DFT results

r2SCAN+rVV10 run on Ta2Te3Se (P-6m2) finished: bulk resistivity times mean free path along the axis where the product is largest = 197 ×10⁻¹⁶ Ω m², charge-current spin polarization Pj = -10 %
DFT (r2SCAN) run on Al3PdY2 (P63/mmc, #194) finished: Y 4d PDOS per atom integrated over occupied states = 2.1, yttrium 4d band centre (filled states only, Fermi level at zero) = -2.05 eV, Pd 4d PDOS per atom integrated over occupied states = 9.3, palladium 4d band centre (filled states only, Fermi level at zero) = -3.61 eV, Al 3p PDOS per atom integrated over occupied states = 2.3, aluminum 3p band centre (filled states only, Fermi level at zero) = -2.93 eV
r2SCAN+U run on Ba4LaO12Pu3 (C2/m, #12) finished: mean Bader effective charge QB of Ba = 1.58 e, mean Bader effective charge QB of La = 2.09 e, mean Bader effective charge QB of Pu = 2.45 e, mean Bader effective charge QB of O = -1.31 e
DFT (r2SCAN) run on AlSn3Y4 (Pmm2, #25) finished: shortest Al–Sn bond length = 2.80 Å, dNN(Sn–Sn) = 2.97 Å, shortest Y–Sn bond length = 3.09 Å, shortest Y–Al bond length = 3.12 Å
r2SCAN+rVV10 run on Br3Cu2Se (C2/m, #12) finished: principal EFG component Vzz at the Se site = 39.4 ×10²¹ V/m², asymmetry parameter of the electric field gradient at Se = 0.20
DFT (r2SCAN) run on Co2Pd8Pt (C2/m, #12) finished: μ_0M_s = 0.52 T, P(EF) = -52 %
r2SCAN+rVV10 run on Bi2Pb3Se4Te2 (R-3m, #166) finished: m* of holes parallel to the (001) plane = 0.17 m0, hole effective mass along c = 0.32 m0
DFT (r2SCAN) run on Al4AuGe2Y (R-3m, #166) finished: bulk modulus B0 = 92 GPa